First-principles data

crystal	space group	theory	remark	formation energy [eV/atom]
Cs2ZnCl3F2	Amm2	DFT (r2SCAN)	-	-1.97
Hf3TiCN3	Pm-3m, cubic	RPA@r²SCAN	-	-1.60
InZn3GaSe6	R3m, rhombohedral	r²SCAN+D3(BJ)	-	-0.70
TaV2Ge6	C222, orthorhombic	DFT (LDA)	doubtful: it includes the strain energy of another functional's geometry	-0.27
VOs	Pm-3m, cubic	PET-OMat-S (machine-learned potential)	-	-0.24
Zn3S2Te	P63mc	PET-OMAD-S (machine-learned potential)	-	-0.62
LaCo2Ga2B	P4/mmm, tetragonal	SCAN+rVV10	doubtful: it includes the strain energy of another functional's geometry	-0.48
MgYPdAu	F-43m, cubic	PET-OMAD-S (machine-learned potential)	-	-0.78